tetragonal NdBiO<sub>2</sub>Cl<sub>2</sub> (P4/nmm), (001)-oriented surface, slab: large
functional: the study of adsorption in HSE06+D4 (starting from r2SCAN+rVV10's structures)
ΔE<sub>ads</sub>(H<sub>2</sub>O) at the HSE06-D4 level: -0.43 eV

Cs2Pt(IO3)6 (R-3), (10-11) surface
functional: the study of adsorption in HSE06+D4 (starting from r2SCAN's structures)
ΔE<sub>ads</sub>(H<sub>2</sub>O) at the HSE06-D4 level: -0.86 eV